First-principles data

At the vdW-DF-C09 level, the (100) surface of MgPd5Zn2 in I4/mmm (6.1 Å film) (remark: doubtful: it includes the strain energy of another functional's geometry) shows an E_surf of 1.93 J/m².
At the PBEsol level, the (10-10) surface of BaLa3 in R-3m (10.8 Å film) shows an E_surf of 0.70 J/m².
At the rMS-RPBEl level, a (110) slab of Zr3TaSi2 in Fmm2, No. 42 (4.5 Å slab) (remark: doubtful: it includes the strain energy of another functional's geometry) shows an E_surf of 2.04 J/m².
According to r2SCAN+D3(BJ), a (001) slab of MoAl2 in Cmcm, No. 63 (5.5 Å slab) has an E_surf of 2.73 J/m².
According to CHGNet 0.3.0 (machine-learned potential), the (001) surface of IrSb2 in P21/c (9.1 Å film) has an E_surf of 0.44 J/m².
According to r²SCAN, a (100) slab of BaZn2Al5 in Immm, No. 71 (4.2 Å slab) has an E_surf of 0.75 J/m².
According to PBEsol, a (010) slab of Ni3AgSn3 in Cm, No. 8 (10.2 Å slab) has an E_surf of 1.19 J/m².
At the PBEsol level, a (10-10) slab of Pt3Cu in R-3m, No. 166 (6.3 Å slab) shows an E_surf of 2.11 J/m².
According to HSE06, a (001) slab of YLF (yttrium lithium fluoride) (5.3 Å slab) has an E_surf of 0.66 J/m².
According to HSE06, the (100) surface of Cu2AlBSe4 in I-4 (8.1 Å film) (remark: doubtful: the cells may differ in a second way, such as a distortion that only some of them made, so their differences needn't come from the stated change) has an E_surf of 0.78 J/m².
According to HSE06, a (100) slab of CaIn3Bi2 in C2/c, No. 15 (10.6 Å slab) (remark: doubtful: it includes the strain energy of another functional's geometry) has an E_surf of 0.47 J/m².
At the HSE06 level, a (11-20) slab of In2Ga2AsSb3 in P3m1, No. 156 (4.4 Å slab) (remark: doubtful: it includes the strain energy of another functional's geometry) shows an E_surf of 0.30 J/m².